Computed values

pristine Rh(111), C atom (bonded to O and 2 C, and to Rh of the surface) of intact adsorbed acetone, coverage = 1.01/nm2 by r2SCAN+rVV10 -> C–O bond length 1.39 Å, C-C bond distance 1.51 Å, bond length between adsorbate C and surface Rh 2.09 Å, height h above the top non-H atom of the adsorbate-free slab 2.0 Å
gas-phase dissociative electron attachment e⁻ + IrCp(CO)(PH3) → IrCp(CO)⁻ + PH3 by PBE0-D3(BJ)//ωB97X-D3(BJ) (remark: not checked against measurements) -> thermochemical threshold E$_{th}$(0 K) 0.99 eV
Si$_3$N$_4$ (amorphous, surface F: 4.3 nm⁻², surface NH: 4.3 nm⁻²), etch step F2(g) → F (on a further H) + F (on a further N), with the surface's N-H parted, which frees HF (the first reaction of F2 near the Si-N back bond of (*N)3SiF), at a site with one N that starts bonded to Si at 1.74, Si at 1.77 and Si at 1.79 Å, 1.16 nm² cell by rev-vdW-DF2//r2SCAN+rVV10 (remark: not checked against measurements; its edge-sharing tetrahedra may be unusually reactive; one patch of a glass that a learned potential made; one site of one small amorphous model; the surface is metastable, as it has a lower form) -> product energy minus the sum of the isolated reactant energies -1.97 eV
the gas-phase ion-pair formation e⁻ + Cu(OH)2 → Cu(OH)⁺ + OH⁻ + e⁻ by ωB97M-V//ωB97X-D3(BJ) (remark: not checked against measurements) -> thermochemical threshold E$_{th}$(0 K) 10.45 eV
amorphous Ta$_2$O$_5$ surface with an OH density of 4.7 nm⁻², tricarbonyl(trimethylenemethane)ruthenium adsorbed on a full inhibitor layer of ethanol (bound by EtOH + OH* → C2H5O* + H2O; 4.7 per nm²), A = 1.27 nm², P = 10 Pa by transition-state theory on r2SCAN+rVV10 (remark: not checked against measurements; one patch of a glass that a learned potential made; the slab has a lower form; with estimated vibrations) -> log10 of the fractional coverage of physisorbed or chemisorbed intact molecules in equilibrium with the gas at 250 °C, not counting reactions -9.4
polar dissociation of an isolated ReO$_3$Br molecule to ReO$_2$Br⁺ and O⁻ by electron impact by ωB97M-V//ωB97X-D3(BJ) (remark: not checked against measurements) -> thermochemical threshold E$_{th}$(0 K) 13.98 eV
bare Cu(111), reaction Hf(NMe2)4 → C8H23HfN4* + H* (by C-H scission; Hf(NMe2)4 = tetrakis(dimethylamido)hafnium) at a full inhibitor layer of pyridine (bound by pyridine → C5H4N* + ½ H2; 4.7 per nm²), less one molecule per cell,, 1.48 nm² cell, gas at 10 Pa by transition-state theory on rev-vdW-DF2//r2SCAN+rVV10 (remark: not checked against measurements; a product has no bond to the surface, and might desorb; from a constrained structure, not a true saddle; with estimated vibrations) -> log10 of the reverse rate constant in s⁻¹ at 250 °C 11.8
amorphous InGaZnO4 of low density (5.53 g/cm³), O atom (bonded to 2 In and 1 Ga; 3.83 Å from the defect) at an O vacancy holding one H (charge +1; as H on metal; the missing O was bonded to 4 In; nearest metals In at 2.2 Å, In at 2.3 Å, In at 2.5 Å, In at 2.5 Å and Ga at 3.5 Å) by LAK on r2SCAN geometries (remark: such values missed their lab check; a learned potential made the glass) -> ¹⁷O quadrupole coupling C_Q (eQV_zz/h) 6.55 MHz
monoclinic HfO2 in P21/c, interstitial O next to interstitial O, in its lowest form at each charge by r2SCAN meta-GGA (remark: the supercell may bias an open shell's anisotropy; not checked against measurements) -> minimum principal component of the elastic dipole tensor, charge state +1, Fermi level at the valence band maximum (positive for expansion) 6.6 eV, second-largest principal value of the elastic dipole tensor P$_{ij}$ at q = +1 with the Fermi level at the valence band edge (positive sign for expansion) 14.5 eV, P$_1$ in the +1 charge state for E$_F$ = E$_v$ (elastic dipole principal values ordered P$_1$ ≥ P$_2$ ≥ P$_3$, positive for dilatation of the crystal) 15.9 eV
cubic rhodium aluminide in Pm$\bar{3}$m, one O atom captured by the Rh monovacancy, O adjacent to 4 Al and 1 Rh, including the cost of creating the Rh vacancy, relative to gas-phase O$_2$ and pure rhodium by r2SCAN meta-GGA (remark: not checked against measurements) -> solution energy without ZPE correction -0.10 eV, ZPE-corrected solution energy -0.09 eV
clean bixbyite In$_2$O$_3$(111), reaction In(acac)2* + Hacac(g) → In(acac)3* + H* (on O) at a top In atom (originally bonded to 5 O), surface area of 1.78 nm² per cell by rev-vdW-DF2//r2SCAN+rVV10 (remark: not checked against measurements; a state may be metastable; crowded by its periodic images) -> reaction energy for uptake of the ligand -0.94 eV
H-covered Si(001)-2×1, band of the antisymmetric B-H stretch of BH2 bonded to Ge and Si (one mode per cell) at the reacting site after the step BH3(g) + H* → BH2* + H2(g) (at a surface Ge atom next to Si), 2.4 nm² cell by DFT (PBEsol) (remark: not checked against measurements; the product may have lower forms; rough, from few k-points) -> in-plane IR intensity per cell (x + y) 53 km/mol
gas-phase dissociative ionization e⁻ + CoCp(PH3) → Co(PH3)⁺ + Cp + 2 e⁻ by ωB97M-V//ωB97X-D3(BJ) (remark: not checked against measurements) -> thermochemical threshold E$_{th}$(0 K) 9.59 eV
an O vacancy with added N near the interface of amorphous SiO2 on amorphous InGaZnO4 (model 2), 1.3 Å into the amorphous InGaZnO4 from interface 2 by r2SCAN meta-GGA (remark: one site in one model; the glass itself may hold the carrier; the passivant doesn't stay bonded at the defect; includes a wider rearrangement of the stack; an unsure charge correction; the same calculation in HSE06 missed its lab check) -> trap energy E$_T$ − E$_V$ for the +4/+3 transition, with respect to the a-InGaZnO$_4$ valence band 0.07 eV
a free-standing (010) film of 6 cation layers cut from polar orthorhombic (Pca21) ZrO2, polar axis c, with 1 HCl taken up on each face per 27 Å² cell by one-shot HSE06 on r2SCAN+rVV10 orbitals and geometries (remark: not checked against measurements; sensitive to the arrangement of H; the k-mesh can miss a band edge) -> ionisation potential averaged over the two faces 8.50 eV, electron affinity χ (two-surface average) 3.48 eV, computed E$_g$ (counting any surface states) 5.02 eV
hydrolysis of the Ga–P bond in the GaP cluster model Ga(OH)$_2$(H$_2$O)-PH$_2$ by H2O in aqueous solution, microsolvated by 3 additional waters, hydrolysis in pure water by r2SCAN-D4/SMD//B3LYP-D4 (remark: this method missed its lab check; includes the metal's uptake of water; the metal may hold too few waters) -> free energy of the pre-reaction complex with respect to the isolated reactants at 25 °C -16.8 kJ mol⁻¹, ΔG(TS1) vs. separated reactants (H transfer, 25 °C) 38.2 kJ mol⁻¹, free energy ΔG of the uncleaved intermediate (no group other than water added to the metal) measured from the separate reactants at 25 °C -2.9 kJ mol⁻¹, product-complex free energy at 25 °C, referenced to the free reactants -16.3 kJ mol⁻¹